compound  functional  remark  result
a single C adatom on Al(111)  r2SCAN+rVV10  -  closest Al separation at the diffusion saddle point (lowest-barrier hop) 1.89 Å; height above the topmost atom of the clean surface at the saddle point of the lowest-barrier hop 0.77 Å; magnitude of the adatom's Hirshfeld spin moment at the transition state of the lowest-barrier hop 0.00 μB
single W adatom on a single pseudomorphic layer of Al on Ru(0001)  r2SCAN+rVV10  functionals disagree on its spin; the added element's arrangement is assumed  nearest-neighbour distance to Al at the preferred adsorption site 2.45 Å; adsorption height at the most stable site, measured from the clean surface's topmost atom 1.82 Å; adatom spin moment magnitude (Hirshfeld) at the preferred adsorption site 2.03 μB